First-principles data

Calculations on LaPdAs in I41md with r2SCAN (remark: without LO-TO splitting) yield a highest optical phonon frequency at Γ of 228 1/cm.
Calculations on tetragonal BaCaLa₂Ir in P4/mmm with mBEEF yield a V/N of 38.4 Å³ per atom.
Calculations on tetragonal CsMg₂Cd₂Bi₃ in P4mm with r2SCAN yield a V/N of 34.0 Å³ per atom.
With PBEsol, we obtain for rhombohedral CdZn₆S₇ in R3m a directionally averaged hole effective mass (harmonic mean) of 0.555 m_0, a Hill-averaged shear modulus GH of 30.92 GPa, a Hill-averaged Young's modulus of 81.59 GPa, a C11 of 123.1 GPa and a C12 of 52.87 GPa.
With PBEsol on HSE06 bands + SOC, we obtain for Y2SSe2 in Immm (+1.5% biaxial strain in the (100) plane) a spherically averaged electron mobility μn (300 K) of 49.40 cm²/(V s), a mean mobility of electrons parallel to the strained plane at T = 300 K of 34.35 cm²/(V s), an out-of-plane component of the electron mobility μn under in-plane strain (300 K) of 79.50 cm²/(V s), an orientation-averaged mobility of holes at 300 K of 54.79 cm²/(V s), a 300 K average hole mobility in the plane of the applied strain of 38.41 cm²/(V s) and a component of the hole mobility tensor normal to the strained plane at 300 K of 87.55 cm²/(V s).
With HSE06, we obtain for cubic MgScNi₄ in F4̄3m a density of states within about 0.2 eV of the Fermi energy of 0.413 states/eV per atom.
With PET-OMat-S (machine-learned potential), we obtain for monoclinic RbTlPdF₃Br in Pm a V/N of 24.2 Å³ per atom.
Calculations on tetragonal LuPd₂Ga₂ in I4/mmm (on the lattice of LuPd2Si2) with PBEsol yield an electrical resistivity at 300 K of 24.1 uOhm cm.
Calculations on orthorhombic BeCdSe₂ in Pmn2₁ with PET-OMat-S (machine-learned potential) yield a Hill-averaged shear modulus GH of 25.50 GPa, a Hill-averaged Young's modulus of 66.08 GPa, a highest zone-center phonon frequency of the computed cell of 500.5 1/cm, an isotropic Poisson ratio (VRH) of 0.296, a longitudinal sound velocity vl (polycrystalline) of 4.157 km/s and an isotropic aggregate VS of 2.239 km/s.
With PET-OMat-S (machine-learned potential), we obtain for hexagonal HfS in P6₃/mmc a lowest q = 0 optical phonon frequency ν_opt (minus sign if imaginary) of 112.6 1/cm.
With r2SCAN, we obtain for Mg3N2 in R-3c (-0.5% uniaxial strain along [0001]) (remark: without LO-TO splitting) a highest optical phonon frequency at Γ of 573 1/cm.
With PBEsol, we obtain for cubic V₃PtN in Pm3̄m a density of states within about 0.2 eV of the Fermi energy of 0.891 states/eV per atom, a Hill-averaged shear modulus GH of 138.4 GPa, a Hill-averaged Young's modulus of 355.2 GPa, a C11 of 484.3 GPa, a C12 of 167.2 GPa and a C44 of 126.4 GPa.
Calculations on hexagonal Y₃Cu₃SiGe₂ in P6̄2m with PBEsol (remark: doubtful) yield an electrical resistivity at 300 K of 52.7 uOhm cm.
Calculations on Cu4Ni2Sn3Sb3 in R32 with r²SCAN+SOC yield a theoretical VBM–CBM gap of 0.00 eV.
Calculations on orthorhombic ordered BeSe₀.₅S₀.₅ in Cmmm with WC yield an effective mass of electrons of 0.46 m_0.
Calculations on orthorhombic CaLaAg₄ in Imm2 with HISS yield a density of states within about 0.2 eV of the Fermi energy of 0.513 states/eV per atom.
Calculations on Zr3MnO in Pm-3m (-3% uniaxial strain along [110]) with r2SCAN (remark: without LO-TO splitting) yield a highest optical phonon frequency at Γ of 546 1/cm.
Calculations on Li2InAlTe4 in I-4 with PBEsol yield a low-frequency dielectric constant of 9.3.
With LDA, we obtain for tetragonal MgLa in P4/nmm a theoretical VBM–CBM gap of 0.00 eV. Measurements on MgLa (Pm-3m) find a band gap of 0 eV (a metal, no gap).
With PET-MAD-S 1.6 (machine-learned potential), we obtain for BaCu3Si in R3m (remark: doubtful: the cell isn't fully relaxed) an E_form of -0.14 eV/atom.
Calculations on orthorhombic ordered ZnS₀.₂₅Se₀.₇₅ in Pmmm with PBEsol yield a V/N of 17.7 Å³ per atom.
With PBEsol, we obtain for cubic K₂OsZnC₆N₆ in Fm3̄m an optical absorption threshold at 10 per micron of 4.432 eV, a spectral reflectance at 589 nm of 9.699 %, a refractive index n (λ = 589 nm) of 1.905, an absorption index k at 589 nm of 0.000, a refractive index n (λ = 193 nm) of 1.732 and an absorption index k at 193 nm of 0.310.
With HSE06+D3(BJ), we obtain for trigonal TiZr₃SSe₇ in P3m1 a V/N of 22.7 Å³ per atom.
Calculations on rhombohedral Sb₂Te₃ in R3̄m (+2.4% shear strain between [11-20] and [0001]) with HSEsol yield a theoretical smallest valence-to-conduction band gap at the same k-point of 0.376 eV.
Calculations on rhombohedral Rb₄AgH₅ in R3̄m (on the lattice of Rb4KH5) with GW (G0W0@r²SCAN) yield a theoretical smallest valence-to-conduction band gap at the same k-point of 2.897 eV.
With HSE06, we obtain for Sn2GeSiO8 in C2/m a theoretical smallest valence-to-conduction band gap at the same k-point of 3.412 eV.
Calculations on trigonal In₄NP₂Bi in P3m1 with PET-MAD-S 1.6 (machine-learned potential) yield a lowest q = 0 optical phonon frequency ν_opt (minus sign if imaginary) of 20.40 1/cm.
With PBEsol+D3(BJ), we obtain for tetragonal Ag₂CdGeS₄ in I4̄2m (+1% uniaxial strain along [100]) an energy relative to the unstrained structure of 0.143 meV per atom and a σ_uniaxial (tensile > 0) of 0.204 GPa.
With r2SCAN, we obtain for LiZn2ScSe4 in I-42m (at 1.5 GPa) a length of lattice vector a of 5.689 Å, a lattice parameter c of 11.68 Å, a density of 4.381 g cm⁻³, a mean NN distance of 2.468 Å, a distance from lithium to the closest atom in its first coordination shell of 2.490 Å and a d_max from Li to its first coordination shell of 2.490 Å.
With TM, we obtain for tetragonal TaAu₂ in I4/mmm an E_form of 0.05 eV/atom.
With PBEsol, we obtain for orthorhombic CoB in Pnma (+1.5% biaxial strain in the (010) plane) a lowest q = 0 optical phonon frequency ν_opt (minus sign if imaginary) of 199.7 1/cm.
With r2SCAN, we obtain for ZrSnO4 in I41/a an E_form of -2.73 eV/atom.